Computed values

Compound, Space group, Functional, Volume [Å³ per atom]
Sr4Nb2O9, P63/m, r2SCAN, 15.7